Calculated properties

Within HSE06, interstitial N in monoclinic HfO2 (space group P21/c) (net spin 0 μB at charge -1 and 1 μB at charge -2) (remark: one charge is never the lowest (negative U); one vibration describes it poorly; the host also self-traps holes; such values missed their lab check) is found to have a full width at half maximum of the emission band at 0 K for hole capture at charge -2 of 0.56 eV.
Within HSE06, Mg on Si's site next to a vacancy of N in beta-Si3N4 (space group P63/m) (on the N site with 3 Si neighbours at a mean 1.74 Å, net spin 1 μB at charge -2 and 0 μB at charge -3) (remark: the pair isn't bound at some charges; such values missed their lab check) is found to have a full width at half maximum of the emission band at 0 K for hole capture at charge -3 of 0.56 eV.
Within r2SCAN, interstitial iron in 4H-SiC (N↑ − N↓ equivalent to 1 μB at q = -1 and 0 μB at q = -2) (remark: such values missed their lab check) is found to have a full width at half maximum of the emission band at 0 K for hole capture at charge -2 of 0.37 eV.
Within HSE06, Ga on N's site in wurtzite GaN (space group P63mc) (net spin 0 μB at charge +4 and 1 μB at charge +3) (remark: one charge is never the lowest (negative U); such values missed their lab check) is found to have an emission linewidth at 0 K for electron capture by the +4 charge state of 0.38 eV.
Within HISS, a substitutional boron impurity adjacent to a substitutional indium impurity in diamond cubic Si (space group Fd-3m, cubic) (N↑ − N↓ equivalent to 0 μB at q = 0 and 1 μB at q = -1) (remark: the spin is unsure; such values missed their lab check) is found to have an emission linewidth at 0 K for electron capture by the 0 charge state of 0.16 eV and a full width at half maximum of the emission band at 0 K for hole capture at charge -1 of 0.10 eV.
Within r2SCAN, Os on Si's site in alpha-quartz SiO2 (space group P3221) (net spin 2 μB at charge -2 and 3 μB at charge -3) (remark: a lower electronic state was found; an unsure charge correction; such values missed their lab check) is found to have a full width at half maximum of the emission band at 0 K for hole capture at charge -3 of 0.58 eV.